Calculated properties

Q: What does PBE give for Ga2AlAs3 in I-4m2 (+1% uniaxial strain along [110])?
A: The volume is 23.8 A^3/atom.